Sb3Te2Se2 [C2/m], (001) facet, 14.3 Å thick film by r²SCAN => E_surf 0.1 J/m2
thulium vanadate (TmVO4) [I41/amd], (110) facet, 5.0 Å thick film by PBEsol+SOC => E_surf 0.8 J/m2
titanium oxide Ti5O2 [C2/c], (001) facet, 5.4 Å thick film by r²SCAN+rVV10 (remark: doubtful: it includes the strain energy of another functional's geometry) => E_surf 2.4 J/m2
Ag3Te [P63/mmc], (0001) surface, 4.7 Å film by PBEsol => E_surf 0.7 J/m2
Cu2GeSe2Te [Imm2], (100) surface, 4.0 Å film by PBEsol => E_surf 0.3 J/m2
zirconium titanium nitride Zr2TiN2 [C2/m], (100) facet, 9.2 Å thick film by r²SCAN => E_surf 2.8 J/m2
Ru-Ir compound Ru3Ir [Pmmn], (100) facet, 6.4 Å thick film by MACE-MPA-0 (machine-learned potential) => E_surf 2.7 J/m2
Ag-Cu-Zn compound AgCu4Zn5 [P4/mmm], (110) facet, 8.1 Å thick film by PBEsol => E_surf 1.4 J/m2
SrPdF6 [R-3m], (11-20) surface, 10.9 Å film by optB88-vdW (remark: doubtful: it includes the strain energy of another functional's geometry) => E_surf 0.4 J/m2
In5As2Sb3 [R-3m], (11-20) surface, 4.1 Å film by HISS (remark: doubtful: it includes the strain energy of another functional's geometry) => E_surf 0.2 J/m2
zirconium palladium silicide ZrPd2Si2 [Cmc21], (010) facet, 11.2 Å thick film by HSE12s (remark: doubtful: it includes the strain energy of another functional's geometry) => E_surf 1.9 J/m2
LaAu2AgAl2 [P-3m1], (10-10) surface, 11.5 Å film by r²SCAN+SOC (remark: doubtful: it includes the strain energy of another functional's geometry) => E_surf 1.4 J/m2
ZnAs2 [P43212], (001) surface, 19.3 Å film by SCAN+rVV10 (remark: doubtful: it includes the strain energy of another functional's geometry) => E_surf 0.5 J/m2
lanthanum ruthenium nickel arsenide LaRuNiAs2 [P4/nmm], (100) facet, 8.5 Å thick film by HSE06 (remark: doubtful: it includes the strain energy of another functional's geometry) => E_surf 1.3 J/m2
Mg-Sc-Al compound MgSc4Al5 [P4/mmm], (110) facet, 6.7 Å thick film by LDA (remark: doubtful: it includes the strain energy of another functional's geometry) => E_surf 1.4 J/m2
palladium silver telluride Pd8AgTe2 [C2/m], (100) facet, 13.8 Å thick film by PET-MAD-S 1.6 (machine-learned potential) => E_surf 0.7 J/m2
BaSrSi [F-43m], (110) surface, 10.9 Å film by PBEsol => E_surf 0.5 J/m2
delta-Pd2Al3 [P-3m1], (10-10) surface, 7.3 Å film by PET-OMat-S (machine-learned potential) => E_surf 1.6 J/m2
La-Ir-Pd compound La2IrPd [Amm2], (010) facet, 7.9 Å thick film by optB88-vdW (remark: doubtful: it includes the strain energy of another functional's geometry) => E_surf 1.4 J/m2
Nb-Mo-Ga compound Nb2MoGa2 [P4/mbm], (101) facet, 6.2 Å thick film by r²SCAN => E_surf 2.4 J/m2
strontium zinc fluoride SrZn2F6 [C2/m], (010) facet, 6.0 Å thick film by r²SCAN => E_surf 0.5 J/m2
CuHgSI [Pna21], (010) facet, 8.3 Å thick film by r²SCAN+SOC (remark: doubtful: it includes the strain energy of another functional's geometry) => E_surf 0.3 J/m2
Ca4BiTe2Br [I4/mmm], (100) facet, 6.3 Å thick film by rev-vdW-DF2 (remark: doubtful: it includes the strain energy of another functional's geometry) => E_surf 0.4 J/m2
VPd3 [P63/mmc], (0001) surface, 8.8 Å film by WC (remark: doubtful: it includes the strain energy of another functional's geometry) => E_surf 1.8 J/m2
BaGeOsO6 [P312], (11-20) surface, 7.7 Å film by PBEsol => E_surf 0.5 J/m2
Th2N2Se [P-3m1], (11-20) facet, 8.0 Å thick film by MACE-MPA-0 (machine-learned potential) => E_surf 1.1 J/m2
gallium aluminum nitride GaAl2N3 [I-4m2], (100) facet, 7.8 Å thick film by HISS (remark: doubtful: it includes the strain energy of another functional's geometry) => E_surf 2.4 J/m2
platinum nickel silver oxide PtNi2Ag3O6 [C2/m], (010) facet, 13.5 Å thick film by PET-OMat-S (machine-learned potential) => E_surf 0.8 J/m2
W5Ag3 [Immm], (100) surface, 8.3 Å film by EAM (force field) => E_surf 2.2 J/m2
Nb-W compound NbW2 [P-3m1], (0001) facet, 11.0 Å thick film by MACE-MPA-0 (machine-learned potential) => E_surf 3.1 J/m2
strontium indium nitride SrInN [P4/nmm], (100) facet, 3.8 Å thick film by vdW-DF2 (remark: doubtful: it includes the strain energy of another functional's geometry) => E_surf 0.6 J/m2
CuCoS2 [R-3m], (11-20) surface, 11.6 Å film by HISS (remark: doubtful: it includes the strain energy of another functional's geometry) => E_surf 1.0 J/m2